optB86b-vdW predicts that a bilayer of H-MoSTe (S-Mo-Te from the bottom) on H-MoSTe (Te-Mo-S from the bottom) in AbA BcB stacking (sites lettered from the bottom, anions in capitals) (remark: not checked against measurements) has a valence band maximum relative to the vacuum above of -3.865 eV and a conduction band minimum relative to the vacuum above of -3.608 eV.